Computed values

Formula	System	Theory	Remark	¹⁷O C_Q [MHz]	η_Q
InGaZnO4 quenched into the amorphous state at 3 K ps⁻¹	O atom (bonded to 1 In, 1 Ga and 2 Zn; 2.77 Å from the defect) at an O vacancy (charge 0; the missing O was bonded to 3 Ga; nearest metals Ga at 1.7 Å, Ga at 1.9 Å, Ga at 2.4 Å, Ga at 2.8 Å and Zn at 3.3 Å)	r2SCAN	such values missed their lab check; a learned potential made the glass	-3.94	0.49
amorphous indium gallium zinc oxide with an atomic ratio of In:Ga:Zn = 2:1:1	O atom (bonded to 3 In; 3.94 Å from the defect) at an O vacancy holding one H (charge -1; as H on metal; the missing O was bonded to 1 In, 1 Ga and 1 Zn; nearest metals In at 2.2 Å, In at 2.6 Å, Ga at 3.3 Å, Zn at 3.6 Å and Ga at 3.8 Å)	r2SCAN	such values missed their lab check; a learned potential made the glass; it may ionize in a larger cell; metals trap two of the electrons, and in HSE06 such forms are almost never as stable as charge +1; includes a lasting rearrangement of the glass	2.77	0.81